Computed values

We ran r2SCAN meta-GGA on WVCsO₆ (P1, triclinic) and found that its volume is 14.7 Å³ per atom.